Relaxed structures from a DFT study of interstitial H near the interface of amorphous Al2O3 on monolayer MoS2

They can include metastable forms and reference structures, such as a clean host or a free molecule. Learned potentials proposed many of the starting structures, and made any amorphous part.

A periodic cell (Al60H9Mo16O94S32, charge -1), relaxed in r2SCAN+rVV10:
211
Lattice="12.6898 0 0 0 10.9897 0 0 0 19.6064" pbc="T T T"
S 3.571 1.662 1.544
S 6.737 1.662 1.548
S 5.148 4.401 1.546
S 8.317 4.409 1.549
S 11.496 4.406 1.542
S 3.574 7.145 1.532
S 0.391 7.152 1.515
S 9.892 7.162 1.542
S 1.997 9.895 1.546
S 5.159 9.899 1.544
S 0.365 1.679 1.61
S 9.901 1.662 1.553
S 1.965 4.4 1.567
S 6.737 7.151 1.55
S 8.318 9.901 1.552
S 11.46 9.903 1.552
Mo 1.982 0.748 3.098
Mo 5.151 0.743 3.103
Mo 8.316 0.742 3.109
Mo 11.481 0.737 3.117
Mo 0.382 3.512 3.139
Mo 3.562 3.49 3.11
Mo 6.734 3.491 3.11
Mo 9.907 3.501 3.106
Mo 1.978 6.243 3.088
Mo 5.149 6.231 3.102
Mo 8.32 6.237 3.11
Mo 11.492 6.249 3.081
Mo 0.376 8.98 3.075
Mo 3.578 8.97 3.095
Mo 6.738 8.982 3.108
Mo 9.901 8.985 3.116
S 0.391 7.161 4.64
S 1.965 9.877 4.606
S 0.389 1.659 4.676
S 3.565 1.651 4.655
S 6.732 1.659 4.67
S 9.903 1.667 4.661
S 1.982 4.429 4.674
S 5.146 4.402 4.669
S 8.321 4.407 4.674
S 11.48 4.448 4.653
S 3.562 7.146 4.659
S 6.73 7.148 4.666
S 9.914 7.151 4.663
S 5.148 9.9 4.663
S 8.318 9.9 4.677
S 11.498 9.89 4.667
H 1.907 10.605 6.607
H 9.142 2.374 7.202
H 3.192 2.328 7.314
O 11.552 3.452 7.28
O 2.222 2.615 7.364
H 7.966 8.131 7.421
O 2.305 10.904 7.438
O 11.856 6.754 7.582
O 10.504 9.049 7.64
O 8.288 7.277 7.734
O 4.728 2.046 7.768
H 9.94 5.515 7.822
O 12.345 0.591 7.855
O 9.48 1.771 7.874
O 0.78 8.93 7.896
O 6.614 4.602 7.968
Al 11.774 5.015 8
O 3.815 4.773 8.112
O 1.028 5.324 8.074
Al 10.203 7.354 8.065
Al 1.346 1.275 8.24
Al 11.322 2.032 8.192
Al 11.944 9.794 8.218
Al 0.81 7.136 8.29
O 2.741 7.582 8.302
Al 5.235 3.629 8.381
O 4.544 9.906 8.444
Al 2.117 4.041 8.487
Al 7.118 6.133 8.539
Al 2.512 9.383 8.473
O 5.572 7.142 8.589
Al 5.159 0.624 8.695
Al 3.931 6.398 8.763
O 6.838 1.091 9.115
O 0.524 2.706 9.245
Al 8.554 1.436 9.372
Al 5.5 8.725 9.379
O 2.408 1.081 9.665
O 11.616 4.852 9.813
O 10.164 7.213 9.844
O 10.929 1.931 9.963
O 0.302 7.318 10.024
O 12.007 9.879 10.01
O 9.379 0.064 10.111
O 5.27 3.402 10.181
O 2.631 3.747 10.171
O 6.88 9.367 10.212
O 7.615 6.176 10.259
O 2.196 9.639 10.259
O 4.889 0.55 10.515
O 3.691 6.167 10.533
O 8.039 2.588 10.628
Al 11.833 3.317 10.638
Al 1.649 2.35 10.662
Al 11.569 6.415 10.703
Al 11.264 0.294 10.802
Al 6.222 1.944 10.844
O 4.671 8.567 10.922
Al 0.595 8.863 10.906
Al 3.162 0.126 10.962
Al 8.248 10.115 11.018
Al 4.001 4.455 11.1
Al 8.97 7.127 11.221
O 0.225 0.848 11.414
Al 3.429 7.562 11.648
Al 6.866 5.605 11.739
Al 5.672 9.954 11.748
O 0.513 3.215 11.848
O 9.165 8.826 11.756
O 7.105 0.177 11.988
Al 8.886 3.137 12.042
O 10.594 3.569 11.999
O 10.28 6.269 12.084
O 2.651 1.664 12.16
O 1.783 7.955 12.178
O 5.346 4.969 12.272
O 12.604 5.705 12.251
O 12.072 8.441 12.33
O 3.957 10.353 12.445
O 10.646 10.829 12.481
O 5.907 2.288 12.617
O 7.743 4.323 12.663
O 2.893 4.395 12.65
O 7.773 6.799 12.682
Al 0.788 1.528 12.924
Al 10.515 9.094 12.921
Al 1.026 4.431 13.09
Al 10.984 4.963 13.066
Al 0.47 7.186 13.136
O 8.871 1.824 13.192
O 6.255 9.028 13.189
O 4.037 7.137 13.333
Al 7.13 1.26 13.601
Al 3.24 2.717 13.622
Al 10.358 1.046 13.704
Al 6.125 3.834 13.671
O 1.464 0.039 13.832
Al 3.199 10.838 13.894
Al 3.403 5.607 14.027
O 12.04 1.546 14.094
O 1.512 2.861 14.147
Al 8.152 5.755 14.06
O 1.572 5.883 14.165
Al 4.955 8.403 14.167
O 12.21 4.352 14.305
O 9.681 4.825 14.29
O 9.507 8.695 14.419
O 4.375 3.901 14.484
O 3.786 1.313 14.677
O 12.111 7.17 14.683
Al 7.538 9.158 14.741
O 6.92 2.634 14.809
O 6.604 5.275 14.785
O 6.99 10.923 14.794
O 3.715 9.51 14.957
O 11.768 9.789 15.013
Al 0.318 10.97 15.144
O 9.81 0.449 15.217
Al 12.636 2.845 15.386
O 6.075 8.254 15.499
Al 0.108 5.655 15.658
O 8.52 6.606 15.673
Al 10.202 7.126 15.728
O 3.676 5.879 15.827
Al 9.964 4.354 16.009
Al 12.578 8.403 16.024
Al 10.088 9.81 16.014
O 10.852 2.828 16.227
Al 4.473 4.348 16.246
O 0.562 1.323 16.283
O 1.211 9.645 16.263
Al 4.134 1.457 16.425
O 11.06 5.67 16.398
O 8.296 9.636 16.415
O 0.727 4.131 16.481
Al 2.947 9.544 16.539
Al 7.122 0.038 16.634
Al 7.077 2.775 16.573
Al 7.159 5.537 16.562
O 1.009 7.021 16.628
Al 9.899 1.408 16.682
O 3.409 3.035 16.834
O 8.392 4.155 16.758
O 10.916 8.342 16.781
O 5.791 1.336 16.884
O 5.966 4.113 17.037
O 8.21 1.462 17.14
Al 2.681 6.634 17.129
O 3.072 0.221 17.234
Al 5.636 8.091 17.192
O 3.7 8.15 17.343
O 10.606 0.014 17.496
Al 2.015 3.839 17.629
Al 1.414 0.797 17.706
O 6.4 6.666 17.669
O 6.005 9.805 17.691
H 11.383 10.883 18.073
O 2.656 5.31 18.227
H 5.501 10.241 18.388
O 1.576 2.378 18.579
O 0.381 10.861 18.728
H 0.573 9.976 19.04
H 1.059 2.386 19.406

A periodic cell (Al60H9Mo16O94S32, net moment 1 μB), relaxed in r2SCAN+rVV10:
211
Lattice="12.6898 0 0 0 10.9897 0 0 0 19.6064" pbc="T T T"
S 3.653 1.709 1.524
S 6.82 1.711 1.529
S 9.985 1.711 1.537
S 2.052 4.455 1.535
S 5.235 4.454 1.526
S 8.403 4.459 1.526
S 11.578 4.462 1.521
S 0.474 7.209 1.512
S 3.661 7.193 1.519
S 6.82 7.203 1.536
S 9.977 7.214 1.53
S 2.073 9.946 1.544
S 5.245 9.948 1.528
S 8.401 9.95 1.537
S 0.443 1.714 1.61
S 11.539 9.947 1.554
Mo 2.074 0.799 3.088
Mo 5.233 0.792 3.081
Mo 8.398 0.793 3.087
Mo 11.551 0.779 3.108
Mo 3.647 3.54 3.082
Mo 6.819 3.543 3.085
Mo 0.466 3.568 3.107
Mo 9.991 3.555 3.082
Mo 2.061 6.293 3.071
Mo 5.236 6.277 3.086
Mo 8.402 6.283 3.085
Mo 11.577 6.297 3.067
Mo 0.453 9.027 3.078
Mo 3.668 9.018 3.077
Mo 6.822 9.034 3.092
Mo 9.977 9.036 3.103
S 0.471 1.713 4.648
S 3.655 1.708 4.63
S 6.814 1.711 4.643
S 9.982 1.726 4.635
S 5.232 4.448 4.641
S 2.069 4.475 4.639
S 8.406 4.456 4.643
S 11.57 4.494 4.622
S 0.476 7.201 4.63
S 3.649 7.195 4.636
S 6.819 7.198 4.646
S 9.992 7.199 4.64
S 2.06 9.93 4.598
S 5.234 9.951 4.64
S 11.574 9.939 4.654
S 8.397 9.956 4.656
H 2.042 10.717 6.577
H 8.393 6.99 6.778
H 8.841 1.528 6.923
H 3.187 2.31 7.301
O 11.365 3.495 7.309
O 2.231 2.642 7.372
O 2.25 10.942 7.501
O 8.552 6.91 7.733
O 10.556 9.15 7.72
O 12.295 0.656 7.821
O 9.326 1.52 7.753
O 4.727 2.075 7.792
O 11.663 6.539 7.766
O 0.745 8.898 7.881
Al 11.075 1.974 8.003
O 6.696 4.575 8.002
O 3.921 4.846 8.041
O 1.088 5.334 8.047
Al 1.269 1.356 8.249
Al 12.029 4.817 8.157
Al 10.256 7.545 8.204
Al 12.008 9.892 8.234
Al 0.782 7.134 8.258
O 2.74 7.592 8.292
Al 5.295 3.638 8.377
Al 2.296 4.118 8.38
O 4.58 9.921 8.428
Al 2.504 9.392 8.457
Al 7.139 6.101 8.583
O 5.65 7.173 8.576
Al 5.185 0.637 8.673
Al 3.994 6.461 8.736
O 6.848 1.077 9.146
O 0.476 2.779 9.256
Al 8.589 1.418 9.403
Al 5.558 8.763 9.367
O 2.263 1.119 9.707
O 10.666 1.936 9.761
O 11.557 4.745 9.9
O 10.156 7.248 9.941
O 0.304 7.29 9.995
O 12.053 9.948 10.047
O 2.713 3.829 10.073
O 9.32 0 10.199
O 5.312 3.464 10.191
O 2.169 9.651 10.242
O 7.606 6.199 10.306
O 6.931 9.297 10.293
O 4.834 0.619 10.475
O 3.732 6.202 10.501
Al 1.702 2.531 10.624
Al 11.825 3.04 10.646
O 8.013 2.56 10.663
Al 11.625 6.368 10.679
Al 11.074 0.268 10.788
Al 6.188 1.949 10.85
Al 3.129 0.176 10.93
O 4.655 8.603 10.874
Al 0.58 8.835 10.902
Al 4.04 4.499 11.097
H 9.842 5.177 11.176
Al 8.22 10.095 11.174
Al 8.867 7.222 11.261
O 12.479 1.227 11.382
Al 3.41 7.6 11.606
O 0.563 3.357 11.817
Al 6.857 5.587 11.791
O 10.042 5.857 11.846
Al 5.62 9.922 11.79
O 9.195 8.825 11.911
O 7.02 0.159 12.042
O 2.556 1.69 12.113
Al 8.808 3.053 12.112
O 10.561 3.387 12.059
O 1.738 7.95 12.14
O 5.323 4.998 12.327
O 12.431 5.738 12.3
O 11.995 8.358 12.308
O 3.906 10.376 12.401
O 10.589 10.832 12.523
O 5.838 2.298 12.629
O 2.908 4.37 12.604
O 7.722 4.303 12.697
O 7.781 6.788 12.73
Al 0.702 1.617 12.867
Al 1.047 4.448 13.125
Al 10.986 4.795 13.108
Al 10.598 9.154 13.139
Al 0.46 7.17 13.159
O 6.205 8.993 13.217
O 8.77 1.768 13.262
O 4.016 7.157 13.255
Al 3.212 2.711 13.628
O 1.355 0.044 13.675
Al 10.303 1.062 13.73
Al 7.022 1.238 13.653
Al 6.037 3.825 13.744
Al 3.101 10.803 13.843
Al 3.464 5.594 13.963
O 11.986 1.567 14.097
O 1.476 2.866 14.14
Al 8.105 5.734 14.121
O 1.599 5.895 14.085
Al 4.902 8.36 14.195
O 12.208 4.337 14.344
O 9.674 4.854 14.305
O 4.289 3.906 14.539
O 9.451 8.61 14.518
O 3.724 1.262 14.623
O 12.127 7.141 14.695
O 6.827 2.609 14.841
O 6.553 5.266 14.792
Al 7.466 9.142 14.798
O 11.679 9.736 14.827
O 6.922 10.895 14.84
O 3.637 9.479 14.903
Al 0.243 10.939 15.038
O 9.78 0.434 15.243
Al 12.583 2.812 15.415
O 6.015 8.253 15.537
Al 0.011 5.634 15.727
O 3.734 6.011 15.701
O 8.438 6.55 15.753
Al 10.075 7.155 15.821
Al 12.545 8.363 16
Al 9.873 4.363 16.061
O 1.152 9.595 16.064
Al 10.017 9.816 16.07
O 0.501 1.258 16.241
O 10.777 2.834 16.233
Al 4.078 1.405 16.377
Al 4.255 4.421 16.43
O 10.976 5.69 16.431
O 0.643 4.107 16.531
Al 2.867 9.525 16.49
O 8.241 9.622 16.459
Al 6.964 2.748 16.608
Al 7.03 5.494 16.595
Al 7.052 0.018 16.69
Al 9.833 1.407 16.714
O 0.975 6.962 16.66
O 3.289 2.921 16.769
O 8.289 4.123 16.767
O 10.912 8.373 16.779
O 5.718 1.305 16.896
O 5.838 4.091 17.03
Al 2.692 6.642 17.011
O 2.996 0.178 17.172
O 8.14 1.445 17.157
Al 5.561 8.084 17.231
O 3.628 8.162 17.327
O 10.575 0.004 17.493
Al 1.962 3.739 17.612
Al 1.36 0.765 17.681
O 6.279 6.633 17.688
O 5.949 9.784 17.735
O 2.939 5.148 17.887
H 11.333 10.823 18.087
H 5.514 10.181 18.501
O 1.501 2.324 18.577
O 0.356 10.674 18.55
H 1.017 2.304 19.436
H 0.601 10.211 19.355

A periodic cell (Al60H9Mo16O94S32, net moment 1 μB), relaxed in r2SCAN+rVV10:
211
Lattice="12.6898 0 0 0 10.9897 0 0 0 19.6064" pbc="T T T"
S 3.502 1.743 1.514
S 6.665 1.748 1.515
S 9.828 1.748 1.528
S 1.892 4.495 1.523
S 5.079 4.492 1.512
S 8.246 4.497 1.514
S 11.419 4.5 1.513
S 0.315 7.245 1.504
S 3.502 7.23 1.511
S 6.662 7.24 1.526
S 9.822 7.252 1.521
S 1.922 9.978 1.545
S 5.091 9.983 1.518
S 8.244 9.987 1.527
S 11.387 9.988 1.54
S 0.285 1.756 1.59
Mo 1.915 0.841 3.075
Mo 5.081 0.828 3.069
Mo 8.239 0.831 3.076
Mo 11.397 0.82 3.098
Mo 0.308 3.603 3.096
Mo 3.489 3.577 3.066
Mo 6.661 3.579 3.073
Mo 9.831 3.592 3.072
Mo 1.903 6.33 3.064
Mo 5.078 6.313 3.075
Mo 8.244 6.321 3.073
Mo 11.42 6.333 3.06
Mo 0.293 9.063 3.07
Mo 3.516 9.053 3.071
Mo 6.666 9.07 3.084
Mo 9.822 9.076 3.092
S 3.502 1.745 4.613
S 6.657 1.75 4.631
S 0.316 1.752 4.638
S 9.818 1.763 4.628
S 1.912 4.509 4.628
S 5.071 4.482 4.626
S 8.246 4.493 4.63
S 11.411 4.528 4.617
S 0.319 7.237 4.622
S 3.492 7.23 4.629
S 6.661 7.232 4.638
S 9.834 7.238 4.628
S 1.902 9.971 4.584
S 5.08 9.991 4.632
S 8.241 9.994 4.645
S 11.417 9.98 4.646
H 2.082 10.619 6.561
H 8.437 6.97 6.724
H 9.083 1.728 6.997
H 3.167 2.287 7.25
O 2.213 2.598 7.351
O 11.361 3.498 7.358
O 2.322 10.857 7.477
O 6.555 4.441 7.727
O 8.507 6.828 7.686
O 4.707 1.953 7.76
O 11.61 6.572 7.761
O 10.508 9.132 7.782
O 12.361 0.613 7.86
O 9.476 1.558 7.861
O 0.74 8.871 7.889
O 3.814 4.751 8.093
Al 11.981 4.877 8.132
O 1.046 5.328 8.084
Al 1.356 1.263 8.229
Al 11.248 1.997 8.155
Al 5.19 3.54 8.314
Al 7.042 5.942 8.327
Al 0.748 7.122 8.311
O 2.727 7.541 8.323
Al 10.191 7.526 8.256
Al 11.991 9.851 8.258
O 4.66 9.83 8.427
Al 2.15 4.011 8.481
Al 2.508 9.33 8.468
O 5.652 7.056 8.608
Al 5.2 0.553 8.67
Al 3.945 6.373 8.755
O 6.863 1.046 9.161
O 0.524 2.771 9.224
Al 8.584 1.384 9.4
Al 5.625 8.683 9.376
O 2.361 1.072 9.675
O 10.887 1.93 9.926
H 7.747 4.468 9.916
O 11.571 4.821 9.883
O 7.521 5.429 10.032
O 10.028 7.165 9.979
O 0.229 7.312 10.028
O 12.055 9.903 10.049
O 5.298 3.389 10.135
O 9.393 0.059 10.235
O 2.651 3.721 10.155
O 2.209 9.62 10.241
O 7.029 9.215 10.275
O 4.876 0.532 10.482
O 3.74 6.136 10.516
O 8.072 2.66 10.572
Al 1.635 2.352 10.67
Al 11.837 3.252 10.672
Al 11.26 0.303 10.837
Al 6.186 1.899 10.838
Al 11.589 6.364 10.797
Al 3.163 0.126 10.948
O 4.736 8.537 10.892
Al 0.619 8.842 10.934
Al 4.006 4.417 11.092
Al 8.282 10.101 11.147
O 0.197 0.973 11.38
Al 9.152 7.306 11.521
Al 3.483 7.541 11.625
Al 6.847 5.462 11.695
Al 5.669 9.894 11.794
O 0.537 3.26 11.86
O 7.058 0.157 11.996
O 10.607 3.529 12.041
O 9.293 8.953 12.009
Al 8.895 3.101 12.059
O 1.827 7.911 12.128
O 2.652 1.658 12.156
O 10.352 6.278 12.233
O 5.333 4.915 12.28
O 12.643 5.702 12.269
O 12.147 8.462 12.38
O 3.953 10.319 12.419
O 7.757 6.742 12.475
O 10.755 10.91 12.545
O 5.897 2.284 12.611
O 2.919 4.367 12.632
O 7.759 4.292 12.666
Al 0.787 1.565 12.933
Al 1.075 4.439 13.114
Al 11.016 4.908 13.138
O 8.836 1.777 13.177
Al 0.55 7.17 13.163
O 6.276 8.982 13.228
Al 10.745 9.24 13.211
O 4.091 7.121 13.279
Al 7.096 1.252 13.63
Al 3.249 2.709 13.648
Al 10.359 1.109 13.744
Al 6.062 3.816 13.736
O 1.445 0.042 13.786
Al 3.185 10.808 13.867
Al 3.481 5.585 14.001
Al 8.155 5.703 14.005
O 12.041 1.599 14.111
O 1.522 2.864 14.165
O 1.641 5.874 14.16
Al 4.959 8.354 14.206
O 12.241 4.365 14.349
O 9.66 4.747 14.293
O 4.33 3.91 14.55
O 9.523 8.671 14.539
O 3.804 1.271 14.643
O 6.594 5.298 14.712
O 12.203 7.173 14.697
O 6.898 2.626 14.82
Al 7.526 9.168 14.819
O 6.985 10.921 14.828
O 3.694 9.474 14.931
O 11.734 9.773 14.872
Al 0.315 10.942 15.114
O 9.813 0.467 15.242
Al 12.627 2.836 15.423
O 8.474 6.597 15.604
O 6.068 8.286 15.551
Al 0.083 5.65 15.702
O 3.787 6.021 15.731
Al 10.119 7.188 15.771
Al 9.916 4.369 16.036
Al 12.597 8.358 16.04
O 1.196 9.597 16.139
Al 10.063 9.84 16.087
O 0.542 1.285 16.28
O 10.828 2.851 16.253
Al 4.125 1.42 16.397
O 11.004 5.716 16.374
O 0.684 4.126 16.543
Al 4.288 4.431 16.454
Al 7.08 5.535 16.519
Al 2.922 9.534 16.518
O 8.285 9.656 16.477
Al 7.021 2.786 16.592
Al 7.099 0.054 16.69
Al 9.881 1.43 16.721
O 8.33 4.175 16.75
O 1.022 6.968 16.694
O 3.327 2.931 16.795
O 10.948 8.379 16.785
O 5.772 1.339 16.895
O 5.891 4.129 16.987
Al 2.741 6.654 17.038
O 3.041 0.194 17.199
O 8.187 1.484 17.157
Al 5.622 8.108 17.243
O 3.686 8.171 17.356
O 10.613 0.023 17.5
Al 1.995 3.756 17.63
Al 1.404 0.787 17.715
O 6.376 6.661 17.657
O 5.991 9.816 17.742
O 2.987 5.156 17.91
H 11.382 10.853 18.087
H 5.548 10.214 18.502
O 1.539 2.349 18.611
O 0.355 10.732 18.578
H 0.993 2.345 19.43
H 0.599 10.219 19.353

A periodic cell (Al60H9Mo16O94S32, charge -1), relaxed in r2SCAN+rVV10:
211
Lattice="12.6898 0 0 0 10.9897 0 0 0 19.6064" pbc="T T T"
S 0.477 7.142 1.538
S 0.449 1.67 1.633
S 3.655 1.656 1.564
S 6.826 1.656 1.578
S 9.983 1.654 1.577
S 2.054 4.392 1.587
S 5.236 4.393 1.573
S 8.404 4.394 1.576
S 11.58 4.394 1.566
S 3.661 7.134 1.554
S 6.821 7.143 1.575
S 9.978 7.154 1.563
S 2.079 9.888 1.561
S 5.246 9.894 1.565
S 8.404 9.9 1.576
S 11.543 9.895 1.575
Mo 2.068 0.739 3.117
Mo 5.237 0.738 3.125
Mo 8.405 0.738 3.142
Mo 11.562 0.732 3.138
Mo 3.648 3.482 3.134
Mo 6.82 3.482 3.141
Mo 9.995 3.487 3.135
Mo 2.065 6.235 3.111
Mo 5.234 6.221 3.129
Mo 8.407 6.225 3.127
Mo 11.579 6.238 3.102
Mo 0.462 8.973 3.096
Mo 3.663 8.963 3.112
Mo 6.826 8.98 3.13
Mo 9.983 8.98 3.137
Mo 0.47 3.504 3.16
S 2.054 9.868 4.626
S 0.473 1.649 4.694
S 3.647 1.642 4.677
S 6.816 1.65 4.702
S 9.992 1.658 4.699
S 2.068 4.422 4.695
S 5.23 4.393 4.696
S 8.409 4.398 4.701
S 11.57 4.437 4.676
S 3.647 7.141 4.68
S 6.821 7.144 4.685
S 9.999 7.144 4.677
S 0.475 7.152 4.663
S 5.233 9.893 4.682
S 8.405 9.895 4.704
S 11.584 9.885 4.684
H 1.833 10.673 6.612
H 8.188 7.238 6.788
H 3.148 2.338 7.307
O 2.182 2.651 7.349
O 11.48 3.451 7.308
O 2.193 10.943 7.469
O 10.521 9.14 7.611
O 11.61 6.566 7.656
O 8.435 6.998 7.693
O 12.276 0.672 7.819
O 9.306 1.639 7.753
O 4.649 2.064 7.78
O 0.703 8.912 7.835
O 6.542 4.622 7.94
Al 10.969 1.966 8.025
O 3.786 4.802 8.104
Al 11.993 4.874 8.085
O 1.051 5.366 8.052
Al 10.194 7.551 8.144
Al 11.946 9.903 8.191
Al 1.243 1.365 8.25
H 8.98 4.268 8.343
Al 0.733 7.158 8.277
O 2.682 7.596 8.306
Al 5.192 3.635 8.385
O 4.462 9.914 8.423
Al 2.129 4.047 8.51
Al 2.466 9.403 8.453
Al 7.067 6.112 8.565
O 5.556 7.169 8.558
Al 5.068 0.635 8.7
Al 3.904 6.428 8.754
H 9.313 4.633 8.905
O 6.733 1.063 9.133
Al 8.477 1.402 9.23
O 0.584 2.857 9.261
Al 5.466 8.755 9.351
O 2.333 1.113 9.668
O 11.582 4.849 9.827
O 10.933 1.938 9.868
O 10.078 7.209 9.851
O 0.208 7.335 9.987
O 11.967 9.912 9.98
O 9.324 0.092 10.136
O 5.27 3.431 10.185
O 2.672 3.785 10.184
O 6.838 9.375 10.207
O 2.116 9.655 10.23
O 7.556 6.215 10.271
O 4.804 0.54 10.522
O 3.685 6.192 10.526
O 8 2.558 10.571
Al 11.828 3.27 10.594
Al 1.669 2.42 10.675
Al 11.511 6.409 10.715
Al 11.181 0.331 10.759
Al 6.208 1.934 10.826
O 4.612 8.595 10.883
Al 0.528 8.88 10.886
Al 3.079 0.131 10.954
Al 8.191 10.144 11.023
Al 4.013 4.488 11.115
Al 8.906 7.15 11.26
O 0.14 0.891 11.403
Al 3.385 7.589 11.632
Al 6.835 5.608 11.749
Al 5.599 9.98 11.725
O 0.495 3.242 11.845
O 9.116 8.848 11.764
O 7.031 0.197 11.977
Al 8.845 3.11 11.976
O 10.566 3.532 11.971
O 10.217 6.238 12.065
O 1.722 7.957 12.138
O 2.609 1.681 12.161
O 12.554 5.719 12.239
O 5.317 4.997 12.298
O 12.008 8.438 12.3
O 3.868 10.335 12.436
O 10.61 10.85 12.471
O 5.864 2.305 12.605
O 7.722 4.318 12.631
O 2.865 4.417 12.652
O 7.732 6.806 12.7
Al 0.734 1.552 12.905
Al 10.476 9.13 12.924
Al 10.937 4.93 13.043
Al 0.991 4.45 13.089
Al 0.419 7.198 13.121
O 8.819 1.827 13.167
O 6.195 9.048 13.164
O 3.982 7.164 13.319
Al 7.084 1.271 13.588
Al 3.202 2.732 13.623
Al 10.313 1.071 13.685
Al 6.094 3.835 13.669
O 1.408 0.058 13.818
Al 3.141 10.852 13.889
Al 3.366 5.627 14.018
O 11.996 1.566 14.094
O 1.474 2.88 14.146
Al 8.128 5.744 14.059
O 1.53 5.907 14.153
Al 4.902 8.43 14.151
O 12.173 4.365 14.293
O 9.648 4.81 14.283
O 9.464 8.708 14.412
O 4.343 3.908 14.482
O 3.743 1.321 14.671
O 12.068 7.189 14.67
Al 7.492 9.17 14.725
O 6.886 2.638 14.804
O 6.58 5.271 14.778
O 6.946 10.932 14.782
O 3.664 9.527 14.953
O 11.726 9.8 14.985
Al 0.262 0.008 15.129
O 9.772 0.468 15.202
Al 12.6 2.863 15.38
O 6.03 8.265 15.478
Al 0.069 5.673 15.645
O 8.494 6.604 15.665
Al 10.169 7.142 15.717
O 3.638 5.892 15.816
Al 9.928 4.368 16.009
Al 12.539 8.423 16.008
Al 10.044 9.825 15.997
O 10.818 2.844 16.228
Al 4.436 4.36 16.239
O 0.521 1.34 16.279
O 1.161 9.671 16.261
Al 4.094 1.47 16.418
O 11.025 5.686 16.387
O 8.254 9.647 16.401
O 0.69 4.151 16.471
Al 2.899 9.56 16.535
Al 7.083 0.049 16.621
Al 7.04 2.785 16.568
Al 7.124 5.544 16.556
O 0.971 7.041 16.612
Al 9.862 1.424 16.67
O 3.37 3.049 16.828
O 8.357 4.163 16.758
O 10.879 8.362 16.767
O 5.752 1.348 16.876
O 5.929 4.124 17.031
O 8.172 1.47 17.131
Al 2.641 6.649 17.117
O 3.033 0.235 17.229
Al 5.594 8.103 17.173
O 3.658 8.164 17.333
O 10.575 0.027 17.477
Al 1.976 3.854 17.621
Al 1.375 0.81 17.7
O 6.362 6.681 17.651
O 5.963 9.816 17.674
H 11.339 10.895 18.069
O 2.614 5.327 18.218
H 5.458 10.253 18.369
O 1.539 2.394 18.57
O 0.366 10.876 18.748
H 0.539 9.969 19.004
H 1.058 2.393 19.419
